First-principles data

- Ba5AuSb3 in #193: r²SCAN E_f -1.24 eV/atom
- PtHg in #123: r²SCAN E_f -0.01 eV/atom
- β-PbO in Pbcm: optB86b-vdW density ρ 9.49 g cm⁻³, decomposition energy (negative if stable) -190 meV/atom [experiment: density 9.64 g/cm³ (yellow, orthorhombic (massicot), 303 K, X-ray)]
- Gd2Ni7 in #166: r²SCAN magnetization M 1.39 Bohr magnetons per atom [experiment: Gd2Ni7 (phase not stated): saturation moment per atom 1.406 μB (probably not fully saturated)]